Computed values

- CdInPSe (Pmn2₁, no. 31): r2SCAN formation enthalpy -0.56 eV/atom
- Ca₄ZrTi₃Ge₄O₂₀ (P-1, no. 2), Se replacing Ti (SeTi): the study of a defect in HSE06 (with r²SCAN's lattice and size correction) donor level below the CBM (HSE06) 2.29 eV, HSE06 energy separation between the deepest defect level and the nearest band edge 2.29 eV
- MgHf2Ni9 (R-3m): r2SCAN weighted surface energy of the Wulff shape 2.25 J m⁻², surface area fraction of the dominant form on the equilibrium crystal shape 22 %, equilibrium morphology flatness 1.03, elongation of the Wulff polyhedron 1, Wulff crystal sphericity 0.96, nanoparticle formation energy (size 5 nm) -0.100 eV/atom
- Ra₃Y₄O₉ (R-3, no. 148), (01-12) facet: HSE06, as a correction to r²SCAN+rVV10 (remark: the crystal distorts in a learned potential) ionization energy (HSE06) 4.90 eV, HSE06 electron affinity 0.26 eV